formula & symmetry & theory & result \\
\hline
BiSr5P2 & No. 140 & r2SCAN+rVV10 & nearest-neighbour bond length d(Sr–P) 2.98 Å; nearest-neighbour bond length d(Sr–Bi) 3.65 Å \\
Np2Cs3O7 & No. 11 & r2SCAN & nearest-neighbour bond length d(Np–O) 1.89 Å; nearest-neighbour bond length d(Cs–O) 3.11 Å \\
OsY6Cl10 & No. 2 & r2SCAN+rVV10 & nearest-neighbour bond length d(Y–Os) 2.61 Å; nearest-neighbour bond length d(Y–Cl) 2.66 Å \\
PaCs12O7 & No. 148 & r2SCAN+rVV10 & nearest-neighbour bond length d(Pa–O) 2.21 Å; nearest-neighbour bond length d(Cs–O) 2.79 Å \\
MoOF2 & No. 87 & r2SCAN+U & nearest-neighbour bond length d(Mo–O) 1.81 Å; nearest-neighbour bond length d(Mo–F) 2.03 Å \\
Sr5P2 & No. 15 & r2SCAN+rVV10 & nearest-neighbour bond length d(Sr–P) 3.07 Å \\
PaCeN2Se & No. 8 & r2SCAN & nearest-neighbour bond length d(Pa–N) 2.20 Å; nearest-neighbour bond length d(Ce–N) 2.41 Å; nearest-neighbour bond length d(Pa–Se) 3.05 Å \\
spinel Cr2FeS4 & No. 227 & r2SCAN & nearest-neighbour bond length d(Fe–S) 2.31 Å; nearest-neighbour bond length d(Cr–S) 2.41 Å \\